Simulation summary

When the reaction cyclo[C(CH3)N(CH3)SiH2N(CH3)]* → SiH2N(C(CH3)(NCH3))(CH3)* on Ni/Si-terminated NiSi(010) (axes b < a < c) is calculated with rev-vdW-DF2, the Si-N distance in the transition state (breaking bond) is 2.67 Å, the magnitude of the transition state's imaginary frequency (rigid slab) is 40 cm-1, the net Bader charge on the adsorbate in the transition state is -1.01 e and the zero-point correction to the forward barrier is -0.04 eV.